First-principles data

Task: estimate the r²SCAN result for CdSb (space group Pbca, orthorhombic).
Answer: lattice parameter along the a axis 6.556 Å, unit cell dimension b 8.310 Å and c lattice constant 8.647 Å
As measured, CdSb (Pbca) has a = 6.47 Å (300 K, on the paper's own axes).